r²SCAN run on Ag segregated at the Σ7 (21-30)[0001] symmetric tilt grain boundary in hcp Ru, one solute atom per 0.61 nm² (remark: only its sign was checked against measurements; the host has moments that may be an artifact) finished: change in ideal work of separation per segregant atom, Rice-Wang thermodynamic model, segregant at its most favourable site on either fracture surface (negative if embrittling) = -1.09 eV, change in work of separation per unit area (solute at its most stable site on either fracture surface) = -0.29 J m⁻²
GGA-PBEsol run on H at the coincidence interface of Mo(110) with Ti(0001), one solute atom per 1.05 nm², matched at 15:14 surface cells, rotated by 0.4°, Ti strained by 1.4% and -0.6% (remark: the same calculation in r2SCAN missed its lab check; an idealized interface, with no sites tried inside the Ti; the partner has distorted) finished: effect of solute on work of separation, per solute atom, Rice-Wang (positive = cohesion-enhancing, negative = embrittling), Mo-side fracture surface carrying the solute = -0.05 eV
r2SCAN+rVV10 run on Sn impurity at the coincidence-matched Cu(111)/bilayer-graphene heterointerface, one solute atom per 0.66 nm², matched at 12:13 surface cells, rotated by 16.1°, graphene strained by -1.5% and -1.5% (remark: the same calculation in r2SCAN missed its lab check; an idealized interface, with no sites tried inside the graphene) finished: effect of solute on work of separation, per solute atom, Rice-Wang (positive = cohesion-enhancing, negative = embrittling), Cu-side fracture surface carrying the solute = -0.34 eV, work of separation with solute minus that without, per area (solute on the Cu side of the fracture) = -0.08 J m⁻²
r²SCAN run on Si substituting for Al at the Σ5 (310)[001] symmetric tilt grain boundary in θ-CuAl2, one solute atom per 0.91 nm² (remark: not checked against measurements) finished: ΔW_sep per solute atom (Rice-Wang), as-cleaved solute site, negative for embrittlement = -0.05 eV, solute-induced change in work of separation, without solute migration to a more stable surface site = -0.01 J m⁻², ΔE_seg,surf vs substitutional site in bulk CuAl2, as-cleaved solute position, negative if bound = -0.27 eV
GGA-PBEsol run on Sn at the Σ11 (113)[1-10] symmetric tilt grain boundary in fcc Rh, one solute atom per 0.84 nm² (remark: only its sign in r2SCAN was checked against measurements) finished: ΔW_sep per solute atom (Rice-Wang), as-cleaved solute site, negative for embrittlement = -1.45 eV
RPBE+D4 run on H at the coincidence interface of Rh(111) with two sheets of graphene, one solute atom per 0.81 nm², matched at 13:16 surface cells, rotated by 13.9°, graphene strained by -1.6% and -1.6% (remark: the same calculation in r2SCAN missed its lab check; an idealized interface, with no sites tried inside the graphene) finished: effect of solute on work of separation, per solute atom, Rice-Wang (positive = cohesion-enhancing, negative = embrittling), Rh-side fracture surface carrying the solute = -0.15 eV
GGA-PBEsol run on Si at the Σ5 (001) twist grain boundary in fcc Cu, one solute atom per 0.64 nm² (remark: only its sign in r2SCAN was checked against measurements) finished: change in ideal work of separation per segregant atom, Rice-Wang thermodynamic model, segregant at its most favourable site on either fracture surface (negative if embrittling) = -0.10 eV
GGA-PBEsol run on Si at the fcc Ir Σ9 (221)[1-10] symmetric tilt GB, one solute atom per 0.89 nm² (remark: only its sign in r2SCAN was checked against measurements) finished: ΔW_sep per solute atom (Rice-Wang), as-cleaved solute site, negative for embrittlement = -0.90 eV
GGA-PBEsol run on Zr substituting for Ni at the Σ5 (310)[001] symmetric tilt grain boundary in NiAl with the CsCl structure, one solute atom per 0.78 nm² (remark: not checked against measurements) finished: change in ideal work of separation per segregant atom, Rice-Wang thermodynamic model, segregant at its most favourable site on either fracture surface (negative if embrittling) = -0.58 eV
r²SCAN run on Σ3 (111)[1-10] symmetric tilt grain boundary in CsCl-type RuAl with interstitial H, one solute atom per 0.62 nm² (remark: not checked against measurements; the fracture surfaces are metastable) finished: change in ideal work of separation per segregant atom, Rice-Wang thermodynamic model, segregant at its most favourable site on either fracture surface (negative if embrittling) = -1.17 eV, change in work of separation per unit area (solute at its most stable site on either fracture surface) = -0.30 J m⁻², surface segregation energy from an interstitial site in bulk RuAl, solute at its most stable site on either fracture surface (negative if bound) = -1.21 eV
RPBE run on interstitial H at the Σ11 (113)[1-10] symmetric tilt grain boundary in fluorite CoSi2, one solute atom per 0.94 nm² (remark: not checked against measurements; the fracture surfaces are metastable) finished: ΔW_sep per solute atom (Rice-Wang), as-cleaved solute site, negative for embrittlement = -0.72 eV
GGA-PBEsol run on F at the coherent interface of W(001) with TiN(001), one solute atom per 0.80 nm², matched at 1:1 surface cells, rotated by 0°, TiN strained by 5.9% and 5.9% (remark: the same calculation in r2SCAN missed its lab check; an idealized interface, with no sites tried inside the TiN; a lower, rearranged form isn't counted) finished: change in Griffith work of interfacial separation per solute atom (Rice-Wang, negative if embrittling), solute on the TiN fracture surface = -4.60 eV
GGA-PBEsol run on oxygen at the Σ19 (116)[1-10] symmetric tilt boundary of body-centered cubic Mo, one solute atom per 0.61 nm² (remark: only its sign in r2SCAN was checked against measurements) finished: change in ideal work of separation per segregant atom, Rice-Wang thermodynamic model, segregant at its most favourable site on either fracture surface (negative if embrittling) = -1.45 eV
RPBE run on Cl substituting for Ir at the Σ5 (310)[001] symmetric tilt grain boundary in IrAl with the CsCl structure, one solute atom per 0.85 nm² (remark: not checked against measurements) finished: change in ideal work of separation per segregant atom, Rice-Wang thermodynamic model, segregant at its most favourable site on either fracture surface (negative if embrittling) = -3.79 eV
RPBE run on S-for-Si substitution at the (131) twin interface in TiSi2 with the C54 structure, one solute atom per 0.73 nm², with a the shortest axis and c the longest (remark: not checked against measurements) finished: ΔW_sep per solute atom (Rice-Wang), as-cleaved solute site, negative for embrittlement = -1.10 eV
GGA-PBEsol run on Cu at the Rh(111)/3C-SiC(111) coincidence interface with Si-terminated SiC, one solute atom per 0.75 nm², matched at 4:3 surface cells, rotated by 30°, SiC strained by 0.7% and 0.7% (remark: the same calculation in r2SCAN missed its lab check; an idealized interface, with no sites tried inside the SiC; the conductor would break within itself first) finished: effect of solute on work of separation, per solute atom, Rice-Wang (positive = cohesion-enhancing, negative = embrittling), Rh-side fracture surface carrying the solute = -0.22 eV
GGA-PBEsol run on interstitial O at the coincidence interface of B20 CoSi(001) with TiN(001), one solute atom per 0.77 nm², matched at 4:9 surface cells, rotated by 0°, TiN strained by -2.4% and -2.4% (remark: the same calculation in r2SCAN missed its lab check; an idealized interface, with no sites tried inside the TiN; the interface was relaxed in a higher electronic state) finished: change in Griffith work of interfacial separation per solute atom (Rice-Wang, negative if embrittling), solute on the TiN fracture surface = -0.52 eV
RPBE run on S segregant at the coincidence interface between Cu(111) and β-Si3N4(0001), one solute atom per 0.50 nm², matched at 9:1 surface cells, rotated by 0°, Si3N4 strained by -0.3% and -0.3% (remark: the same calculation in r2SCAN missed its lab check; an idealized interface, with no sites tried inside the Si3N4; the conductor would break within itself first; the fracture surfaces are metastable) finished: effect of solute on work of separation, per solute atom, Rice-Wang (positive = cohesion-enhancing, negative = embrittling), Cu-side fracture surface carrying the solute = -1.36 eV
GGA-PBEsol run on Si at the Ir/TiN coincidence phase boundary with (111) planes facing each other and N-terminated TiN, one solute atom per 1.02 nm², matched at 16:13 surface cells, rotated by 13.9°, TiN strained by 0.8% and 0.8% (remark: the same calculation in r2SCAN missed its lab check; an idealized interface, with no sites tried inside the TiN) finished: effect of solute on work of separation, per solute atom, Rice-Wang (positive = cohesion-enhancing, negative = embrittling), Ir-side fracture surface carrying the solute = -0.08 eV
GGA-PBEsol run on Si-terminated CoSi2(111)/Ti(0001) coincidence interface containing interstitial B, one solute atom per 0.86 nm², matched at 7:12 surface cells, rotated by 10.9°, Ti strained by -2.2% and -2.2% (remark: the same calculation in r2SCAN missed its lab check; an idealized interface, with no sites tried inside the Ti; the partner has distorted; the fracture surfaces are metastable; the interface was relaxed in a higher electronic state; the conductor would break within itself first) finished: effect of solute on work of separation, per solute atom, Rice-Wang (positive = cohesion-enhancing, negative = embrittling), Ti-side fracture surface carrying the solute = -0.36 eV
GGA-PBEsol run on W segregated to the coincidence interface between Ru(0001) and O-terminated alpha-quartz SiO2(0001), one solute atom per 0.82 nm², matched at 13:4 surface cells, rotated by 13.9°, SiO2 strained by -0.9% and -0.9% (remark: the same calculation in r2SCAN missed its lab check; an idealized interface, with no sites tried inside the SiO2; the fracture surfaces are metastable; the bare oxygen-rich face may have a lower form) finished: effect of solute on work of separation, per solute atom, Rice-Wang (positive = cohesion-enhancing, negative = embrittling), Ru-side fracture surface carrying the solute = 0.92 eV
r²SCAN run on S at the Ir(111)/α-quartz SiO2(0001) coincidence interface with O-terminated SiO2, one solute atom per 0.83 nm², matched at 13:4 surface cells, rotated by 13.9°, SiO2 strained by -0.4% and -0.4% (remark: this method missed its lab check; an idealized interface, with no sites tried inside the SiO2; the partner has distorted; the fracture surfaces are metastable; the bare oxygen-rich face may have a lower form) finished: effect of solute on work of separation, per solute atom, Rice-Wang (positive = cohesion-enhancing, negative = embrittling), Ir-side fracture surface carrying the solute = -2.08 eV, work of separation with solute minus that without, per area (solute on the Ir side of the fracture) = -0.40 J m⁻²
r²SCAN run on W at the coincidence interface between Ru(0001) and β-Si3N4(0001), one solute atom per 1.58 nm², matched at 25:3 surface cells, rotated by 30°, Si3N4 strained by 2.6% and 2.6% (remark: this method missed its lab check; an idealized interface, with no sites tried inside the Si3N4; may not be fully relaxed; includes a transfer of charge that parted faces wouldn't have) finished: change in Griffith work of interfacial separation per solute atom (Rice-Wang, negative if embrittling), solute on the Si3N4 fracture surface = 3.01 eV, segregation-induced change in W_sep per unit area (solute staying on the Si3N4 fracture surface) = 0.30 J m⁻²
r²SCAN run on Cu at the Σ3 (112)[1-10] symmetric tilt grain boundary in fcc Al, one solute atom per 0.78 nm² (remark: only its sign was checked against measurements) finished: change in ideal work of separation per segregant atom, Rice-Wang thermodynamic model, segregant at its most favourable site on either fracture surface (negative if embrittling) = 0.19 eV, change in work of separation per unit area (solute at its most stable site on either fracture surface) = 0.04 J m⁻²